First-principles data

compound, space group, system, functional, volume per atom [Å³/atom]
Pb2SnTiO6, "P2_1/c, No. 14", -1.5% biaxial strain in the (001) plane, GGA-PBEsol, 12.5
cubic perovskite BaGeO3, "Pm-3m, No. 221", -, MACE-MPA-0 (machine-learned potential), 12.6
HfTi5C3N3, "Cm, No. 8", +2.4% biaxial strain in the (100) plane, PET-MAD-S 1.6 (machine-learned potential), 10.6
SnGe, "P6_3/mmc, No. 194", -, GGA-PBE, 25.0